DFT results

Compound & Space group & System & Theory & Remark & Result \\
\hline
orthorhombic Pt$_2$SiSn & Fdd2 & - & HSE & - & volume 17.6 Å³/atom \\
tetragonal Pd$_4$Mo & I4/m & (001) plane strained biaxially by +1% & r²SCAN & - & lattice constant a 6.277 Å; lattice constant c 3.801 Å; density 11.57 g/cm³; mean distance to the nearest neighbour 2.720 Å; shortest distance from Pd to its first shell of neighbours 2.719 Å; longest distance from Pd to its first shell of neighbours 2.884 Å \\
C14H20CuF12N2O2 & P2/c & at 1.5 GPa & r2SCAN+D3(BJ)-ATM & - & net magnetic moment 0.02 μB/atom \\
Ba3ScO & Pm-3m & - & MN12-SX & - & density of states within about 0.2 eV of the Fermi level 1.208 states/eV per atom \\
orthorhombic Zn$_3$CdSe$_2$Te$_2$ & Pmm2 & - & Stillinger-Weber (force field) & - & bulk modulus 60 GPa \\
rhombohedral Ni$_3$PtO$_6$ & R3 & - & rVV10 & not the ground state & net magnetic moment 0.40 μB/atom \\
rhombohedral RbBrCl$_2$ & R$\bar{3}$m & (0001) plane strained biaxially by +1% & rMGGAC & - & mean electron effective mass 1.41 m_e \\
monoclinic RuPbO$_3$ & P2$_1$/m & under 8 GPa pressure & HSE06+D3 & - & volume 12.2 Å³/atom \\
orthorhombic Sn$_2$FeCa & Cmcm & - & r²SCAN & - & density of states within about 0.2 eV of the Fermi level 0.575 states/eV per atom; largest spin moment on one atom 2.491 μB \\
AlNbO4 & P21212 & +1% biaxial strain in the (100) plane, other dimensions held & r²SCAN & - & calculated smallest direct gap 3.034 eV \\
tetragonal AlAuO$_2$ & I$\bar{4}$2d & - & N12 & - & volume 12.7 Å³/atom \\
tetragonal IrCoV$_2$Si$_2$ & P$\bar{4}$m2 & +1% [110] uniaxial strain & HSE & - & calculated smallest direct gap 1.301 eV; energy relative to the unstrained cell 0.968 meV/atom; uniaxial stress, positive in tension 2.228 GPa \\
trigonal TiCdSeO$_6$ & P$\bar{3}$1c & - & GGA-PBEsol & - & lowest optical phonon at the zone centre (negative if imaginary) 72.15 cm⁻¹ \\
Ac2Sc4O8IBr & I4/mmm & - & GGA-PBEsol & - & volume 17.0 Å³/atom \\
cubic HgPbCs$_2$Cl$_6$ & Fm$\bar{3}$m & -2.4% [111] uniaxial strain & HSE & - & lattice constant a 11.01 Å; density 4.418 g/cm³; mean distance to the nearest neighbour 2.916 Å; shortest distance from Cl to its first shell of neighbours 2.669 Å; longest distance from Cl to its first shell of neighbours 2.834 Å; mean transverse strain 0.894 % \\
rhombohedral NiCo$_6$Fe$_2$Y$_3$ & R$\bar{3}$m & - & WC & - & net magnetic moment 0.96 μB/atom \\